Simulation summary

Task: estimate the r2SCAN meta-GGA result for Sn-substituted BP (F-43m, 1.56% Sn occupancy on the B site, 6.7×10²⁰ cm⁻³) (without spin-orbit coupling, periodic arrangement of neutral dopant atoms, undoped bulk r2SCAN cell dimensions) (remark: not checked against measurements).
Answer: EF − E_CBM 0.174 eV

Q: What does HSE06 on r2SCAN geometries give for In2O3 (Ia-3) with Se on 6.25% of the In sites (1.9×10²¹ cm⁻³) (periodic array of neutral dopants, site beside 6 O, at the undoped r2SCAN lattice, site symmetry 1, no spin-orbit coupling) (remark: not checked against measurements; another form is close in energy, and other methods may prefer it)?
A: The penetration of the Fermi level into the rigid conduction band of the undoped host filled with as many electrons is 1.708 eV and the density of states at EF with the host bands unperturbed and EF shifted to give the same electron concentration is 2.3e+21 per eV per cm³.